First-principles data

1. Ta2TiCo9 [P-3m1]: GGA-PBEsol cell volume per atom 11.4 Å3/atom
2. PtPdBr6 [R-3]: PET-OMat-S (machine-learned potential) wavenumber of the lowest-lying optical phonon at the Brillouin zone centre (negative if imaginary) 44.02 1/cm
3. Cd4MgSe3S2 [C2]: r²SCAN m_h* (harmonic average over directions) 0.400 m_e, maximum phonon frequency at Γ (simulation cell) 335.0 1/cm, MgCd4S5–MgCd4Se5 mixing energy (I-4 endmembers as reference) 0.85 meV atom⁻¹
4. CsKPbF6 [P3m1], -3% biaxial strain in the (0001) plane, other dimensions held: SevenNet-0 (machine-learned potential) total energy per atom referenced to zero strain 4.593 meV atom⁻¹, ⟨σ_∥⟩ (tension positive) -1.221 GPa
5. Ga5P4Sb [R3m], pressurized to 1.5 GPa: SCAN (remark: doubtful: the gap is so narrow that the bands may be crossed or inverted) calculated energy band gap 0.08 eV
6. Ga4Se3S5 [P1], ε_biax = +2.4% in the (001) plane: GGA-PBEsol (remark: without LO-TO splitting) top zone-centre optical mode 376 1/cm
7. LiInS2 (lithium indium disulfide) [P-4m2]: r²SCAN m_h* (harmonic average over directions) 0.644 m_e
8. HfSeH2 [R3m], ε_biax = -1.5% in the (0001) plane: rev-vdW-DF2 (remark: without LO-TO splitting) top zone-centre optical mode 1487 1/cm